r²SCAN-D4//ωB97X-D3(BJ) run on gaseous ZrI3⁻, triplet, anion of: zirconium triiodide (remark: the singlet is spin-contaminated, so the true gap may differ much; a ground state's spin is unsure) finished: triplet-to-singlet electronic energy change = 0.16 eV
PBE0-D3(BJ)//ωB97X-D3(BJ) run on gaseous Rh(O2CH), name: (formato)rhodium (remark: the singlet is spin-contaminated, so the true gap may differ much) finished: triplet-to-singlet electronic energy change = 0.31 eV
PBE0-D3(BJ)//ωB97X-D3(BJ) run on gaseous TiCl(NH2)2⁻, triplet, anion of: diamidochlorotitanium (remark: the singlet is spin-contaminated, so the true gap may differ much; a ground state's spin is unsure) finished: triplet-to-singlet electronic energy change = 0.19 eV
PBE0-D3(BJ)//ωB97X-D3(BJ) run on gaseous Rh(OAc), name: (acetato)rhodium (remark: the singlet is spin-contaminated, so the true gap may differ much) finished: triplet-to-singlet electronic energy change = 0.27 eV
ωB97M-V//ωB97X-D3(BJ) run on gaseous IrI2⁻, triplet, anion of: iridium diiodide (remark: the singlet is spin-contaminated, so the true gap is probably about twice this) finished: triplet-to-singlet electronic energy change = 0.40 eV
r²SCAN-D4//ωB97X-D3(BJ) run on gaseous TiCl2(OEt)⁻, triplet, anion of: dichloro(ethoxo)titanium (remark: the singlet is spin-contaminated, so the true gap may differ much) finished: triplet-to-singlet electronic energy change = 0.16 eV
PBE0-D3(BJ)//ωB97X-D3(BJ) run on gaseous Ru(allyl)Br, name: (allyl)bromoruthenium (remark: the singlet is spin-contaminated, so the true gap is probably about twice this) finished: triplet-to-singlet electronic energy change = 0.35 eV
B2GP-PLYP-D3(BJ)//ωB97X-D3(BJ) run on gaseous Ni(OMe)⁺, triplet, cation of: methoxonickel (remark: the singlet is spin-contaminated, so the true gap is probably about twice this) finished: triplet-to-singlet electronic energy change = 0.02 eV
r²SCAN-D4//ωB97X-D3(BJ) run on gaseous IrBr, name: iridium monobromide (remark: the singlet is spin-contaminated, so the true gap is probably about twice this) finished: triplet-to-singlet electronic energy change = 0.36 eV
ωB97M-V//ωB97X-D3(BJ) run on gaseous NbS⁺, triplet, cation of: niobium monosulfide (remark: the singlet is spin-contaminated, so the true gap is probably about twice this) finished: triplet-to-singlet electronic energy change = 0.37 eV
B2GP-PLYP-D3(BJ)//ωB97X-D3(BJ) run on gaseous Ti(OiPr)⁺, triplet, cation of: isopropoxotitanium (remark: the singlet is spin-contaminated, so the true gap is probably about twice this) finished: triplet-to-singlet electronic energy change = 0.46 eV
r²SCAN-D4//ωB97X-D3(BJ) run on gaseous SiCl(NH3)⁻, triplet, in loosely held pieces, anion of: amminechlorosilicon (remark: the singlet is spin-contaminated, so the true gap is probably about twice this) finished: triplet-to-singlet electronic energy change = 0.18 eV
ωB97M-V//ωB97X-D3(BJ) run on gaseous ReF4⁺, triplet, cation of: rhenium tetrafluoride (remark: the singlet is spin-contaminated, so the true gap is probably about twice this) finished: triplet-to-singlet electronic energy change = 0.32 eV
B2GP-PLYP-D3(BJ)//ωB97X-D3(BJ) run on gaseous FeH(CO)3⁻, triplet, anion of: tricarbonylhydridoiron (remark: the singlet is spin-contaminated, so the true gap may differ much; a ground state's spin is unsure; spin-contaminated) finished: triplet-to-singlet electronic energy change = -0.49 eV
PBE0-D3(BJ)//ωB97X-D3(BJ) run on gaseous RhO(OH)2⁺, triplet, cation of: dihydroxooxorhodium (remark: the singlet is spin-contaminated, so the true gap is probably about twice this; a ground state's spin is unsure) finished: triplet-to-singlet electronic energy change = 0.04 eV
r²SCAN-D4//ωB97X-D3(BJ) run on gaseous RhMeCl⁻, triplet, anion of: chloro(methyl)rhodium (remark: the singlet is spin-contaminated, so the true gap is probably about twice this) finished: triplet-to-singlet electronic energy change = 0.37 eV
r²SCAN-D4//ωB97X-D3(BJ) run on gaseous Ni(O)H⁺, triplet, rearranged, cation of: hydridooxonickel (remark: the singlet is spin-contaminated, so the true gap is probably about twice this) finished: triplet-to-singlet electronic energy change = 0.46 eV
ωB97M-V//ωB97X-D3(BJ) run on gaseous RuCl2(OH)⁺, triplet, cation of: dichloro(hydroxo)ruthenium (remark: the singlet is spin-contaminated, so the true gap is probably about twice this) finished: triplet-to-singlet electronic energy change = 0.31 eV
ωB97M-V//ωB97X-D3(BJ) run on gaseous ZrH2, name: zirconium dihydride (remark: the singlet is spin-contaminated, so the true gap is probably about twice this) finished: triplet-to-singlet electronic energy change = 0.09 eV
ωB97M-V//ωB97X-D3(BJ) run on gaseous RuH(CO)⁻, triplet, anion of: carbonylhydridoruthenium (remark: the singlet is spin-contaminated, so the true gap may differ much; a ground state's spin is unsure) finished: triplet-to-singlet electronic energy change = 0.28 eV
PBE0-D3(BJ)//ωB97X-D3(BJ) run on gaseous TiCl⁺, triplet, cation of: titanium monochloride (remark: the singlet is spin-contaminated, so the true gap is probably about twice this) finished: triplet-to-singlet electronic energy change = 0.45 eV
PBE0-D3(BJ)//ωB97X-D3(BJ) run on gaseous Mo(PF3)2, name: bis(trifluorophosphine)molybdenum (remark: a ground state's spin is unsure) finished: triplet-to-singlet electronic energy change = 0.18 eV
B2GP-PLYP-D3(BJ)//ωB97X-D3(BJ) run on gaseous PtS, name: platinum monosulfide (remark: the singlet is spin-contaminated, so the true gap is probably about twice this) finished: triplet-to-singlet electronic energy change = 0.24 eV
B2GP-PLYP-D3(BJ)//ωB97X-D3(BJ) run on gaseous VI3, name: vanadium triiodide (remark: the singlet is spin-contaminated, so the true gap is probably about twice this; an electronic state is unsure) finished: triplet-to-singlet electronic energy change = 0.34 eV